Computed values

## Sr-terminated orthorhombic perovskite-structured SrHfO3(010) covered by Sn(100)
r2SCAN+rVV10 results
remark: this method failed a lab check: a work of adhesion's change between two substrates
interface separation energy: 0.61 J/m2
effective work of adhesion min(W_sep, 2γ_metal): 0.61 J/m2
contact angle: 88 deg

## film of Sr5Ge3 on AlAs(110)
DFT (r2SCAN) results
specific interface energy γ_i: 0.01 J/m2